Calculated properties

Ta$_{6}$Fe$_{7}$ mu phase by optB86b-vdW -> net spin moment 0.59 Bohr magnetons per atom
CoNiPd$_{2}$ (#10) by DFT-PBEsol -> net spin moment 0.83 Bohr magnetons per atom
MnFeP$_{2}$S$_{6}$ (#5), 2D sheet, number of layers: 2 by HSEsol -> net spin moment 0.90 Bohr magnetons per atom
MoSn2S6 (C2/m) by vdW-DF -> net spin moment 0.09 Bohr magnetons per atom
bcc Fe (#229) by DFT (r2SCAN) -> net spin moment 2.60 Bohr magnetons per atom; vs experimental value: saturation moment per atom = 2.2 μB (bcc)
MnCoPdNi (Pmm2), (110) surface, 6.3 Å film by DFT-PBEsol -> net spin moment 1.63 Bohr magnetons per atom
MgEu (#221) by DFT-PBE -> net spin moment 3.58 Bohr magnetons per atom
VSnS$_{4}$ (#12) by DFT (LDA) -> net spin moment 0.11 Bohr magnetons per atom
Co$_{2}$MnWP$_{2}$ (#31) by DFT-PBE -> net spin moment 0.57 Bohr magnetons per atom
(11$\bar{2}$0)-oriented PdNi surface (#166), thickness t = 8.1 Å by DFT-PBE -> net spin moment 0.56 Bohr magnetons per atom
CoNiAl2 (P4/mmm), (110) surface, 6.1 Å film by WC -> net spin moment 0.00 Bohr magnetons per atom
TiRhCl6 (C2), sheet, 1 layer by PBE+D3(BJ) -> net spin moment 0.12 Bohr magnetons per atom